PET-OMat-S (machine-learned potential) gives S(Se)^{×} (site 3 of 4) in Mo4Se4TeS3 (space group Cm) (24-atom cell, from the pure elements) (remark: doubtful: it includes the strain energy of another functional's geometry) an energy of formation of -0.41 eV. SevenNet-l3i5 (machine-learned potential) gives a neutral Cs vacancy in hexagonal CsMgCl3 (space group P63/mmc) (30-atom cell, from the pure elements) an energy of formation of 3.96 eV. MACE-MPA-0 (machine-learned potential) gives O(i)^{×} in SnGe7 (space group P-43m) (32-atom cell, Ge-rich) (remark: doubtful) an energy of formation of -1.54 eV. SevenNet-0+D3(BJ) (machine-learned potential) predicts that V(Ge)^{×} (site 3 of 4) in SiGe (space group Cm) (under -2% of biaxial strain in the (11-20) plane ({110} on the underlying cubic axes), 32-atom cell, Ge-rich) has an energy of formation of 1.06 eV. TPSS predicts that a neutral Pb vacancy in galena (PbS) (space group Fm-3m) (32-atom cell, Pb-rich) (remark: doubtful) has an energy of formation of 2.53 eV. PBE predicts that a neutral Ni-on-Sn antisite (site 1 of 2) in HfZrNi2Sn2 (space group R3m) (24-atom cell, from the pure elements) (remark: doubtful: it includes the strain energy of another functional's geometry) has an energy of formation of 2.60 eV. MACE-MPA-0 (machine-learned potential) predicts that V(Y)^{×} in YLuO3 (space group R32) (30-atom cell, from the pure elements) (remark: doubtful) has an energy of formation of 12.06 eV. PBEsol predicts that a neutral N vacancy in VTiCN (space group R3m) (28-atom cell, from the pure elements) has an energy of formation of 1.85 eV. PET-OMat-S (machine-learned potential) predicts that a neutral Si-on-Ge antisite (next to 4 Ge) in Ge2Si (space group Pmn21) (24-atom cell, Ge-rich) has an energy of formation of -0.01 eV. PET-OMat-S (machine-learned potential) predicts that V(Al)^{×} (next to 1 Al and 3 S) in a sheet of Al2SeS (36-atom cell, from the pure elements) has an energy of formation of 2.08 eV. PBEsol gives a neutral Te vacancy (site 6 of 6) in a sheet of ScInSb2Te6 (20-atom cell, from the pure elements) an energy of formation of 1.20 eV. PBEsol gives V(Mg)^{×} in MgZnO2 (space group P-4m2) (32-atom cell, from the pure elements) an energy of formation of 8.38 eV. PBE+D3 predicts that Sb(i)^{×} in Bi5SbSeTe5 (space group P3m1) (36-atom cell, from the pure elements) (remark: doubtful: it includes the strain energy of another functional's geometry) has an energy of formation of 2.31 eV. PET-MAD-S 1.6 (machine-learned potential) predicts that V(Al)^{×} (site 1 of 3) in SiAl7 (space group P4/mmm) (32-atom cell, Si-rich) has an energy of formation of 0.74 eV. PET-OMat-S (machine-learned potential) predicts that In(As)^{×} (site 2 of 2) in In4GaAs2Sb3 (space group Cm) (30-atom cell, from the pure elements) has an energy of formation of 1.55 eV. r²SCAN+D3(BJ)-ATM predicts that O(i)^{×} in L10 PdPt (32-atom cell, Pt-rich) has an energy of formation of 1.18 eV. PBE gives V(Ti)^{×} in Ti6AgAu (space group Fm-3m) (32-atom cell, from the pure elements) an energy of formation of 1.80 eV. SCAN predicts that a neutral Ga vacancy (site 2 of 2) in GaAlN2 (space group P3m1) (32-atom cell, from the pure elements) (remark: doubtful: it includes the strain energy of another functional's geometry) has an energy of formation of 7.09 eV. TPSS gives a neutral Se vacancy (site 4 of 4) in WMo3S4Se4 (space group Pm) (24-atom cell, from the pure elements) (remark: doubtful: it includes the strain energy of another functional's geometry) an energy of formation of 2.73 eV. PBE gives Si(i)^{×} in SnSi3O8 (space group C2) (24-atom cell, from the pure elements) (remark: doubtful: it includes the strain energy of another functional's geometry) an energy of formation of 0.71 eV. r²SCAN+SOC predicts that V(Hf)^{×} (site 1 of 2) in Hf3Ti2N5 (space group R-3m) (40-atom cell, from the pure elements) (remark: doubtful: it includes the strain energy of another functional's geometry) has an energy of formation of 2.05 eV. r2SCAN predicts that a neutral F vacancy in LiF (space group Fm-3m) (54-atom cell, Li-rich) (remark: doubtful: it includes the strain energy of another functional's geometry) has an energy of formation of 1.08 eV. PBEsol gives O(i)^{×} in Cu2AlGaO4 (space group P-3m1) (32-atom cell, from the pure elements) an energy of formation of 0.27 eV. r2SCAN gives V(O)^{×} (next to 1 W) in tungsten trioxide (space group Cmcm) (32-atom cell, W-rich) (remark: doubtful) an energy of formation of 1.47 eV.